Q: What does PET-MAD-S 1.6 (machine-learned potential) give for a V_Sr (q = 0) center in SrGa2Te4 [Cccm] (28-atom simulation cell, with respect to the elemental phases)?
A: The formation energy E_f is 5.68 eV.

Q: What does PBEsol give for a neutral Pt vacancy in Rh3Pt [Pm-3m] (32-atom cell, Pt-rich)?
A: The formation energy E_f is 2.33 eV.

Q: What does N12 give for a neutral He interstitial in CsPd2F5 [C2/m] (32-atom cell, from the pure elements) (remark: doubtful: it includes the strain energy of another functional's geometry)?
A: The formation energy E_f is 0.23 eV.

Task: estimate the SOGGA result for a Mn_Co (q = 0) center in V3Mn2Co [P4/mmm] (24-atom simulation cell, with respect to the elemental phases) (remark: doubtful: it includes the strain energy of another functional's geometry).
Answer: formation energy E_f -0.43 eV

Task: estimate the BEEF-vdW result for a V_Si (q = 0) center in Ba3Ga4Si2 [C2/m] (27-atom simulation cell, with respect to the elemental phases) (remark: doubtful: it includes the strain energy of another functional's geometry).
Answer: formation energy E_f 1.61 eV

Q: What does r²SCAN+rVV10 give for neutral antisite vanadium on the lithium sublattice in LiVN2 [I-42d] (40-atom simulation cell, with respect to the elemental phases)?
A: The formation energy E_f is 0.15 eV.

Task: estimate the PBEsol result for a neutral Ga vacancy in Y3Zn2Ga [P-3m1] (36-atom cell, from the pure elements).
Answer: formation energy E_f 2.05 eV

Q: What does PET-OMAD-S (machine-learned potential) give for a Ta_Ti (q = 0) center (next to 6 Ta, 4 Ti and 4 W) in Ti5Ta5W2 [C2/m] (36-atom simulation cell, with respect to the elemental phases)?
A: The formation energy E_f is -0.11 eV.

Task: estimate the PET-OMat-S (machine-learned potential) result for an Y_Cu (q = 0) center in Y2Ni4CuP3 [P-4m2] (40-atom simulation cell, with respect to the elemental phases).
Answer: formation energy E_f 1.17 eV

Task: estimate the PBEsol result for a V_Al (q = 0) center in gamma′-Ni3Al (32-atom host supercell, Ni-rich regime).
Answer: formation energy E_f 2.13 eV

Q: What does r2SCAN give for a neutral Cu interstitial in RbCu2Br3 [Cmcm] (24-atom cell, from the pure elements)?
A: The formation energy E_f is 2.34 eV.

Task: estimate the PBEsol result for a H_i (q = 0) center in Sc8As3Te3Se [R-3m] (30-atom simulation cell, with respect to the elemental phases).
Answer: formation energy E_f -0.65 eV

Q: What does PET-OMat-S (machine-learned potential) give for a Co_Sn (q = 0) center in Fe2CoSn [F-43m] (32-atom simulation cell, with respect to the elemental phases)?
A: The formation energy E_f is 0.39 eV.

Q: What does PET-OMAD-S (machine-learned potential) give for a Se_Sn (q = 0) center (site 2 of 2) in TaSn3Se8 [P-3m1] (36-atom simulation cell, with respect to the elemental phases) (remark: doubtful: it includes the strain energy of another functional's geometry)?
A: The formation energy E_f is 1.36 eV.

Q: What does vdW-DF-cx give for an Al_Ru (q = 0) center in RuCuAl4 [I4/mmm] (24-atom simulation cell, with respect to the elemental phases) (remark: doubtful: it includes the strain energy of another functional's geometry)?
A: The formation energy E_f is 2.55 eV.

Task: estimate the HSE06 result for a V_Hf (q = 0) center in cubic Laves phase HfCr2 (24-atom host supercell, Hf-rich regime) (remark: doubtful: it includes the strain energy of another functional's geometry).
Answer: formation energy E_f 6.22 eV